crystal  space group  case  theory  remark  result  measured
BaSr2O3  Immm  -  HSE06  -  calculated largest spacing between adjacent energy levels near the Fermi level 3.909 eV; calculated energy of the lowest unoccupied state relative to the highest occupied state 3.909 eV  -
InAl5P2Sb4  P1  neutral P-on-Al antisite (site 5 of 5), 36-atom cell  PBEsol0  -  calculated largest spacing between adjacent energy levels near the Fermi level 1.790 eV; calculated energy of the lowest unoccupied state relative to the highest occupied state 1.790 eV  -
BaSc2As2(100) slab  I4/mmm  8.8 Å thick film  GGA-PBEsol  -  D(E) averaged from about 0.2 eV below to about 0.2 eV above EF 1.201 states/eV per atom  -
CaScSe2(11-20) slab  R-3m  7.9 Å thick film  LDA  -  D(E) averaged from about 0.2 eV below to about 0.2 eV above EF 0.642 states/eV per atom  -
Ba2SrGe6  Immm  -  PET-OMat-S (machine-learned potential)  -  VRH shear modulus G 17.01 GPa; E_VRH 43.24 GPa; Poisson's ratio (Voigt–Reuss–Hill average) 0.271; polycrystalline longitudinal sound velocity 3.381 km/s; polycrystalline transverse sound velocity 1.896 km/s; Debye temperature (elastic) 199.7 K  -
ordered SnS0.8Se1.2  P3m1  point defect In_Sn (site 4 of 5), sublattice concentration 1/15  mBEEF  doubtful: it includes the strain energy of another functional's geometry  substitution energy 0.6 eV  -
TiMoB4  P6/mmm  neutral Mo vacancy, 24-atom cell, from the pure elements  HSE06  doubtful: it includes the strain energy of another functional's geometry  energy of formation 0.9 eV  -
coesite (SiO2)  C2/c  point defect Bi_Si (site 2 of 2), sublattice concentration 1/8  HSE06  -  calculated largest spacing between adjacent energy levels near the Fermi level 4.045 eV; calculated energy of the lowest unoccupied state relative to the highest occupied state 1.565 eV; total spin magnetic moment of the cell 1 μB; highest spin magnetic moment among all atomic sites 0.239 μB  undoped SiO2 (amorphous, fused silica): band gap 9.0 eV (298 K)
V2WCr3(100) slab  Cmmm  6.2 Å thick film  rMS-RPBEl  -  D(E) averaged from about 0.2 eV below to about 0.2 eV above EF 1.326 states/eV per atom  -
Sc5IrIn4(110) slab  P4/mmm  6.7 Å thick film  r²SCAN  -  spin polarization ratio near the Fermi energy -0.26 %  -
RuCo3Ni3  R3m  (11-20) surface, 6.3 Å film  GGA-PBEsol  -  work function Φ 4.6 eV  -
AgGa2Se4  P-42m  point defect In_Ag, sublattice concentration 1/4  optB88-vdW  -  D(E) averaged from about 0.4 eV below to about 0.4 eV above EF 0.363 states/eV per atom  -
Cs2SeCl6  Fm-3m  neutral point defect Se_i, 36-atom simulation cell  HSE06  -  calculated largest spacing between adjacent energy levels near the Fermi level 1.070 eV; calculated energy of the lowest unoccupied state relative to the highest occupied state 0.000 eV  -
distorted-rutile NbO2  I41/a  -  HSE12s  -  calculated largest spacing between adjacent energy levels near the Fermi level 1.571 eV; calculated energy of the lowest unoccupied state relative to the highest occupied state 1.571 eV  band gap 0.88 eV
Cs2SrCdAs2  P-4m2  neutral point defect As_Cd, 48-atom simulation cell  MS1  -  calculated largest spacing between adjacent energy levels near the Fermi level 0.327 eV; calculated energy of the lowest unoccupied state relative to the highest occupied state 0.327 eV  -
Co3N  P6322  point defect P_N, sublattice concentration 1/6  GGA-PBEsol  -  lattice constant a 4.528 angstrom; lattice constant c 4.345 angstrom; mean dopant–neighbour distance over the 6 closest atoms 2.078 angstrom; relative change in volume per atom 4.567 %  -
Ru2Co2CuAl5(101) slab  P4/mmm  11.6 Å thick film  GGA-PBEsol  -  work function Φ 4.1 eV  -
Na2TlNbO4  I-42m  neutral point defect Ne_i, 32-atom simulation cell  r²SCAN  -  largest displacement of a host atom 0.268 angstrom  -
CdSn5Te6  C2/m  point defect Bi_Sn (site 1 of 3), sublattice concentration 1/15  AM05  -  calculated energy of the lowest unoccupied state relative to the highest occupied state 0.000 eV  -
MgScPt(001) slab  Pnma  8.3 Å thick film  HSE06  doubtful: it includes the strain energy of another functional's geometry  γ_surf 1.3 J m-2  -
Cs2RbGaF6  Fm-3m  neutral point defect Cs_Rb, 40-atom supercell, referenced to the pure elements  BEEF-vdW  doubtful: it includes the strain energy of another functional's geometry  energy of formation 0.7 eV  -
Mn2IrAl  F-43m  (110) surface, 8.3 Å film  r²SCAN+rVV10  -  work function Φ 4.6 eV  -
LaCN2F  -  (110)-oriented slab, about 13 Å thick, orientation given in the ordered crystal's axes, with hydrogen in place of the outermost fluorine  HSE06  -  calculated band gap 4.0 eV  -
Rb2AgFeF6  Fm-3m  point defect Mg_Ag, sublattice concentration 1/4  GGA-PBEsol  not the ground state; doubtful  substitution energy -5.3 eV  -